Simulation summary

Compound & Symmetry & Theory & Result \\
\hline
Sc4Se2S & Cmmm & r2SCAN & electrons per atom (filled shells, Sc 3d) 2.0; band centre from the Fermi level (filled shells, Sc 3d) -2.65 eV; electrons per atom (filled shells, Se 4p) 4.7; band centre from the Fermi level (filled shells, Se 4p) -5.37 eV; electrons per atom (filled shells, S 3p) 4.7; band centre from the Fermi level (filled shells, S 3p) -5.66 eV \\
Br$_{6}$CsMgTl & P312 & r2SCAN+rVV10 & quadrupole coupling size (Br) 181 MHz; highest NQR line (Br) 98.1 MHz \\